First-principles data

[ωB97X-D3(BJ)] gas-phase reaction Nb(CH3)3Cl2 + CH3OH → Nb(CH3O)(CH3)2Cl2 + CH4: Nb–C bond distance (reacting bond, first reactant) = 2.13 Å, MBO of the reacting Nb–C bond in reactant 1 = 1.13, q_Hirshfeld(Nb) in the first reactant = 0.79 e, length of the hydrogen–oxygen bond that reacts in the second reactant = 0.96 Å, Mayer bond order (MBO) of the reactive H–O bond in the second reactant = 0.98